Q: What does r2SCAN give for NiAl (CsCl prototype) with Al replaced by Mn at the Σ5 [001](210) STGB (number of solute atoms per unit GB area = 2.73 nm⁻²)?
A: The nearest-neighbour Mn–Ni spacing (minimum) is 2.49 Å, the nearest-neighbour Mn–Al spacing (minimum) is 2.86 Å, the Bader charge on the manganese solute is 0.57 e, the dilation normal to the GB plane relative to the clean GB is 0.00 Å and the magnetic moment of the Mn solute is 3.74 Bohr magnetons.